DFT results

According to PBEsol on HSE06 geometries, the magnesium-oxygen pair (Mg_{Si}–O_{C}) in 4H-SiC (4H polytype, charge +1, spin 1/2, on the hexagonal site of C and the quasi-cubic site of Si, about C1 symmetry, nucleus: Si with 4 C at 1.85 to 1.89 Å, 1.85 Å from the atom with the most spin, the higher in isotropic coupling's size of 2 such) has a net spin on the atom (in its Voronoi cell) of 0.008 electrons.